When interstitial Li in alpha-quartz SiO2 (P3221) is calculated with DFT-r2SCAN (remark: the host may rearrange around Li_i(-1)), the metastable (1-/0) defect level above the top of the valence band is 5.29 eV.
When a Sn_Hf center in monoclinic HfO2 is calculated with DFT-r2SCAN, the metastable (1-/0) defect level above the top of the valence band is 4.01 eV and the metastable (2-/1-) defect level above the top of the valence band is 3.62 eV.
We ran DFT-r2SCAN on the C_B–Mg_B pair in c-BN and found that its metastable (1-/0) defect level above the top of the valence band is 4.90 eV and its metastable (2-/1-) defect level above the top of the valence band is 4.89 eV.
When the Al_Si–Al_Si pair in HfSiO4 (I41/amd) is calculated with DFT-r2SCAN, the metastable (1-/0) defect level above the top of the valence band is 0.09 eV and the metastable (2-/1-) defect level above the top of the valence band is 0.48 eV.
We ran DFT-HSE06 on the C_O–Li_i pair in β-Ga2O3 (remark: the host may rearrange around C_O–Li_i(+3)) and found that its metastable (2+/3+) defect level above the top of the valence band is 2.19 eV and its metastable (2+/3+) defect level below the bottom of the conduction band is 1.99 eV.
When Sb vacancy in zinc-blende GaSb (F-43m) is calculated with DFT-HSE06 (remark: v_Sb can rearrange into a lower defect), the metastable (0/1+) defect level above the top of the valence band is 0.51 eV and the metastable (0/1+) defect level below the bottom of the conduction band is 0.25 eV.
When the Al_Si–Va_N pair in sinoite (Si2N2O) is calculated with DFT-HSE06 (remark: Al_Si–v_N(+2) can rearrange into a lower defect; Al_Si–v_N can rearrange into a lower defect), the metastable (1+/2+) defect level above the top of the valence band is 1.36 eV and the metastable (1+/2+) defect level below the bottom of the conduction band is 5.25 eV.
We ran DFT-HSE06 on the C_O–Zn_In pair in c-In2O3 and found that its metastable (3+/4+) defect level above the top of the valence band is 0.49 eV and its metastable (3+/4+) defect level below the bottom of the conduction band is 2.11 eV.